r2SCAN+rVV10 run on clean TiN(100), RuO4 adsorbed on a full inhibitor layer of butyltrihydroxysilane (bound by Si(nBu)(OH)3 → SiC4H11O3* + ½ H2; 5.6 per nm²), 1.78 nm² cell finished: closest approach of the molecule's O to any inhibitor H atom = 2.30 angstrom, height of the precursor Ru atom above the topmost heavy atom of the undisturbed layer = 2.3 angstrom, Bader charge of the adsorbate = -0.40 e
HSE06-D3(BJ)//r2SCAN+rVV10 run on amorphous Si3N4 film surface with NH2 and NH site densities of 4.3 and 4.3 nm⁻², respectively, reaction N-H* + MoO2Cl2 → N-MoO2Cl* + HCl at a full inhibitor layer of octylphosphonic acid (bound by OctPO3H2 + NH2* → PC8H18O3* + NH3; 4.3 per nm²), 1.16 nm² cell (remark: not checked against measurements; its edge-sharing tetrahedra may be unusually reactive; one patch of a glass that a learned potential made; other bonds change too; the slab has a lower form) finished: reaction energy including product desorption, relative to the separated reactants = 0.40 eV
transition-state theory on rev-vdW-DF2//r2SCAN+rVV10 run on OH-terminated disordered RuO2 layer on Ru(0001) at 3.8 OH/nm², modelling native ruthenium oxide, pentakis(dimethylamido)tantalum adsorbed, 1.57 nm² cell, gas at 10 Pa (remark: not checked against measurements; its electronic state is in doubt; one patch of a glass that a learned potential made) finished: common logarithm of the fraction of sites occupied by the intact molecule at equilibrium at 250 °C, disregarding reactions = -0.1
transition-state theory on r2SCAN+rVV10 run on clean platinum (111) surface, reaction Hf(NMe2)4 → C8H23HfN4* + H* (by C-H scission; Hf(NMe2)4 = tetrakis(dimethylamido)hafnium) at a full inhibitor layer of butanal (bound by butanal → C4H7O* + ½ H2; 5.4 per nm²), less one molecule per cell,, 1.67 nm² cell, gas at 10 Pa (remark: not checked against measurements; the reference layer relaxed to a lower form; with estimated vibrations) finished: Arrhenius activation energy of the reaction from the adsorbed state at 250 °C = 0.77 eV, log10 of the pre-exponential factor for the reaction from the adsorbed state in s⁻¹ at 250 °C = 9.2, base-10 logarithm of the unimolecular rate constant from the adsorbed state in s⁻¹ at 250 °C = 1.8, log10 of the reactive uptake coefficient at 250 °C = -10.7
ωB97M-V//r2SCAN+rVV10 run on amorphous HfO2 with 6.7 OH/nm², reaction [C5H7O2]* + HfCpCl3 → Cl* + [C5H7O2]Hf(C5H5)Cl2* (HfCpCl3 = trichloro(cyclopentadienyl)hafnium) at a full inhibitor layer of acetylacetone (enol) (bound by Hacac + OH* → C5H7O2* + H2O; 3.3 per nm²), less one molecule per cell,, 1.19 nm² cell (remark: not checked against measurements; in the adsorbed product the ligand only bridges to the surface; one patch of a glass that a learned potential made) finished: final-state energy with products adsorbed, relative to reactants at infinite separation = -0.65 eV
transition-state theory on HSE06-D3(BJ)//r2SCAN+rVV10 run on amorphous Al2O3 with 7.2 OH/nm², reaction [C6H5N]H* + InCp → [C6H5N]In* + CpH (InCp = (cyclopentadienyl)indium) at a full inhibitor layer of aniline (bound by aniline + OH* → C6H6N* + H2O; 4.5 per nm²), less one molecule per cell,, 1.11 nm² cell, gas at 10 Pa (remark: not checked against measurements; one patch of a glass that a learned potential made; the slab has a lower form; with estimated vibrations) finished: log10(r_net / s⁻¹) per site at 150 °C, competing reactions neglected = -11.2, log10(r_net / s⁻¹) per site at 250 °C, competing reactions neglected = -9.1, log10(r_net / s⁻¹) per site at 350 °C, competing reactions neglected = -7.5
transition-state theory on r2SCAN+rVV10 run on amorphous WO3 with 4.1 OH per nm² (a model of tungsten's native oxide), carrying the product of O-H* + Ru(acac)2(CO)2 → O-Ru(acac)(CO)2* + Hacac, H2 adsorbed, 1.46 nm² cell, gas at 10 Pa (remark: not checked against measurements; one patch of a glass that a learned potential made; the precursor's own reaction is doubtful) finished: common logarithm of the fraction of sites occupied by the intact molecule at equilibrium at 250 °C, disregarding reactions = -8.4
transition-state theory on optB88-vdW//r2SCAN+rVV10 run on clean tungsten (110) surface, reaction Hf(OiPr)4 → Hf(OiPr)3* + OiPr* (Hf(OiPr)4 = tetraisopropoxohafnium) at a full inhibitor layer of aniline (bound by aniline → C6H6N* + ½ H2; 2.7 per nm²), 1.48 nm² cell, gas at 10 Pa (remark: not checked against measurements; with estimated vibrations) finished: base-10 logarithm of the unimolecular rate constant from the adsorbed state in s⁻¹ at 250 °C = -4.8
transition-state theory on optB88-vdW//r2SCAN+rVV10 run on OH-terminated a-MoO3 (4.1 OH/nm²) as a model for molybdenum native oxide, reaction C6H11O* + H2 → C6H12O + H* at a full inhibitor layer of 3-hexyne (bound by hexyne + H* → C6H11*; 2.7 per nm²), 1.46 nm² cell, gas at 10 Pa (remark: r2SCAN+rVV10 missed its lab check on layers' densities and losses; one patch of a glass that a learned potential made; with estimated vibrations) finished: base-10 logarithm of the unimolecular rate constant from the adsorbed state in s⁻¹ at 250 °C = -10.0
optB88-vdW//r2SCAN+rVV10 run on (101) face of α-cristobalite (SiO2) bearing 4.9 silicon–hydrogen bonds per square nanometer, tetrakis(ethylmethylamido)hafnium adsorbed, 1.63 nm² cell (remark: not checked against measurements) finished: adsorption energy of the intact molecule, negative when bound = -0.96 eV
transition-state theory on rev-vdW-DF2//r2SCAN+rVV10 run on clean ruthenium (0001) surface, reaction [C7H8N]* + Ru(tmm)(CO)3 → [C7H8N]Ru(tmm)(CO)2* + CO (Ru(tmm)(CO)3 = tricarbonyl(trimethylenemethane)ruthenium) at a full inhibitor layer of p-toluidine (bound by toluidine → C7H8N* + ½ H2; 1.9 per nm²), 1.57 nm² cell, gas at 10 Pa (remark: not checked against measurements; an unconfirmed saddle; with estimated vibrations) finished: base-10 logarithm of the unimolecular rate constant from the adsorbed state in s⁻¹ at 250 °C = -1.6
transition-state theory on HSE06-D3(BJ)//r2SCAN+rVV10 run on silicon (100)-(2×1) surface in which every dimer carries one NH2 group and one hydrogen atom (NH2 always on the same side of the row), reaction N-H* + MoOCl4 → N-MoOCl3* + HCl, 1.18 nm² cell, gas at 10 Pa (remark: r2SCAN+rVV10 missed its lab check on sticking probabilities; the path was followed in a higher electronic state) finished: log10 of the reactive uptake coefficient at 250 °C = 0.0
transition-state theory on r2SCAN+rVV10 run on bare cubic TaN(100), distorted, reaction MoCl5 → MoCl4* + Cl* at a full inhibitor layer of pyridine (bound by pyridine → C5H4N* + ½ H2; 5.2 per nm²), 1.54 nm² cell, gas at 10 Pa (remark: not checked against measurements; a product has no bond to the surface, and might desorb; each molecule is taken to wait as the bound ion; from a constrained structure, not a true saddle; its electronic state is in doubt; the adsorbed precursor is ionized, so this holds only at about one per cell; the ideal slab's distortion is peculiar to this cell; the product can fall back, so it assumes a further step that takes 1 s; the reference layer relaxed to a lower form; with estimated vibrations) finished: log10(r_net / s⁻¹) per site at 250 °C, competing reactions neglected = -13.8, log10(r_net / s⁻¹) per site at 400 °C, competing reactions neglected = -11.4, log10(r_net / s⁻¹) per site at 550 °C, competing reactions neglected = -9.8
rev-vdW-DF2//r2SCAN+rVV10 run on Mo(110), with half a layer of O in threefold hollows (2×1), tricarbonyl(trimethylenemethane)ruthenium adsorbed on a full inhibitor layer of butanethiol (bound by BuSH → C4H9S* + ½ H2; 5.0 per nm²), less one molecule per cell,, 1.82 nm² cell (remark: not checked against measurements; the reference layer relaxed to a lower form) finished: adsorption energy of the intact molecule, negative when bound = -0.38 eV
transition-state theory on r2SCAN+rVV10 run on clean copper (111) surface, reaction Hf(NMe2)4 → C8H23HfN4* + H* (by C-H scission; Hf(NMe2)4 = tetrakis(dimethylamido)hafnium) at a full inhibitor layer of butyltrihydroxysilane (bound by Si(nBu)(OH)3 → SiC4H11O3* + ½ H2; 5.4 per nm²), 1.48 nm² cell, gas at 10 Pa (remark: not checked against measurements; a surface atom is drawn up, over an unknown barrier; from a constrained structure, not a true saddle; the reference layer relaxed to a lower form; with estimated vibrations) finished: Arrhenius activation energy of the reaction from the adsorbed state at 250 °C = 3.25 eV, log10 of the pre-exponential factor for the reaction from the adsorbed state in s⁻¹ at 250 °C = 9.9, base-10 logarithm of the unimolecular rate constant from the adsorbed state in s⁻¹ at 250 °C = -21.4, log10 of the reactive uptake coefficient at 250 °C = -36.3
rev-vdW-DF2//r2SCAN+rVV10 run on hydroxylated hexagonal La2O3(0001), with 10.0 OH per nm², reaction Ru(tmm)(CO)3 → RuC7H6O3* (in which the surface's O-H bond parts; Ru(tmm)(CO)3 = tricarbonyl(trimethylenemethane)ruthenium) at a full inhibitor layer of aniline (bound by aniline + OH* → C6H6N* + H2O; 3.3 per nm²), less one molecule per cell,, 1.20 nm² cell (remark: not checked against measurements; other bonds change too; the slab has a lower form; the surface has many forms, and lower ones may exist) finished: final-state energy with products adsorbed, relative to reactants at infinite separation = -0.49 eV
r2SCAN+rVV10 run on amorphous Ta2O5 with 4.7 OH/nm², tetrakis(dimethylamido)hafnium adsorbed on a full inhibitor layer of bis(dimethylamino)dimethylsilane (bound by SiMe2(NMe2)2 + H* → SiC4H12N* + C2H7N; 3.1 per nm²), 1.27 nm² cell (remark: one patch of a glass that a learned potential made; the slab has a lower form) finished: closest approach of the molecule's Hf to any inhibitor H atom = 3.40 angstrom, height of the precursor Hf atom above the topmost heavy atom of the undisturbed layer = 1.9 angstrom, Bader charge of the adsorbate = 0.01 e
transition-state theory on HSE06-D3(BJ)//r2SCAN+rVV10 run on Si0.5Ge0.5(100) with OH on each dimer's Si and H on its Ge, on alternate sides of the row, MoF6 adsorbed, 1.22 nm² cell, gas at 10 Pa (remark: not checked against measurements; an electron probably moves on adsorption; its electronic state is in doubt; one random arrangement of the alloy) finished: common logarithm of the fraction of sites occupied by the intact molecule at equilibrium at 250 °C, disregarding reactions = -1.9
transition-state theory on r2SCAN+rVV10 run on OH-covered wurtzite CoO(0001) (5.7 bridging OH/nm²) as a model for the native oxide on Co, reaction RuCpEt(CO)2 → Ru(C5H5)(CO)2* + Et* (RuCpEt(CO)2 = dicarbonyl(cyclopentadienyl)(ethyl)ruthenium), 1.40 nm² cell, gas at 10 Pa (remark: this method missed its lab check on sticking probabilities; a lower path may exist; the product can fall back, so it assumes a further step that takes 1 s; the saddle may be that of another motion; with estimated vibrations) finished: log10(r_net / s⁻¹) per site at 150 °C, competing reactions neglected = -19.4, log10(r_net / s⁻¹) per site at 250 °C, competing reactions neglected = -18.6, log10(r_net / s⁻¹) per site at 350 °C, competing reactions neglected = -18.0, log10(r_net / s⁻¹) per site at 450 °C, competing reactions neglected = -17.6
r2SCAN+rVV10 run on clean iridium (111) surface, reaction Ru(tmm)(CO)3 → C7H5O3Ru* + H* (by C-H scission; Ru(tmm)(CO)3 = tricarbonyl(trimethylenemethane)ruthenium) at a full inhibitor layer of (dimethylamino)trimethylsilane (bound by SiMe3(NMe2) → SiC5H14N* + ½ H2; 1.9 per nm²), less one molecule per cell,, 1.59 nm² cell (remark: other bonds change too) finished: TS bond length of the reacting C–H pair = 1.45 angstrom, TS bond length of the reacting H–Ir pair = 1.65 angstrom, TS bond length of the reacting C–Ir pair = 2.19 angstrom
transition-state theory on HSE06-D3(BJ)//r2SCAN+rVV10 run on amorphous Si2N2O (1.7 NH2/nm², 3.4 OH/nm², 3.4 NH/nm²), reaction N-H* + Ru(dmbd)(CO)3 → N-Ru(CO)3(dmbd·H)* (Ru(dmbd)(CO)3 = tricarbonyl(2,3-dimethylbutadiene)ruthenium), 1.18 nm² cell, gas at 10 Pa (remark: r2SCAN+rVV10 missed its lab check on sticking probabilities; a lower path may exist; its edge-sharing tetrahedra may be unusually reactive; one patch of a glass that a learned potential made; the product can fall back, so it assumes a further step that takes 1 s; the slab has a lower form; with estimated vibrations) finished: log10(r_net / s⁻¹) per site at 150 °C, competing reactions neglected = -23.0, log10(r_net / s⁻¹) per site at 250 °C, competing reactions neglected = -21.4, log10(r_net / s⁻¹) per site at 350 °C, competing reactions neglected = -20.3, log10(r_net / s⁻¹) per site at 450 °C, competing reactions neglected = -19.5
transition-state theory on r2SCAN+rVV10 run on Cu2O(100) with 5.6 bridging OH per nm² (a model of copper's native oxide), carrying the product of O-H* + Mo(NMe2)4 → O-Mo(NMe2)3* + HNMe2, reaction Mo(NMe2)3* + H2 → MoH(NMe2)2* + HNMe2, 1.43 nm² cell, gas at 10 Pa (remark: not checked against measurements; its electronic state is in doubt) finished: Arrhenius activation energy of the reaction from the adsorbed state at 250 °C = 0.91 eV, log10 of the pre-exponential factor for the reaction from the adsorbed state in s⁻¹ at 250 °C = 10.1, base-10 logarithm of the unimolecular rate constant from the adsorbed state in s⁻¹ at 250 °C = 1.3, log10 of the back-reaction rate constant in s⁻¹ at 250 °C = 5.2, log10 of the reactive uptake coefficient at 250 °C = -12.3